Simulation summary

[DD-PBE0 on HSE06 geometries] α-Al2O3 [R-3c], La on Al's site next to Zr on Al's site, charge -1, spin 1, about C1 symmetry, nucleus: Al with 6 O at 1.85 to 2.01 Å, 3.47 Å from the atom with the most spin (remark: the isotropic part lacks core polarization): isotropic ²⁷Al hyperfine coupling a = 8.21 MHz, axial ²⁷Al hyperfine coupling b (A∥ = a + 2b) = 0.64 MHz
[PBEsol on HSE06 geometries] wurtzite AlN [P63mc], Ca on Al's site next to Mg on Al's site, charge -1, spin 1/2, about Cs symmetry, nucleus: Al with 4 N at 1.88 to 1.90 Å, 3.22 Å from the atom with the most spin (remark: the isotropic part lacks core polarization): isotropic ²⁷Al hyperfine coupling a = 1.30 MHz, axial ²⁷Al hyperfine coupling b (A∥ = a + 2b) = 0.57 MHz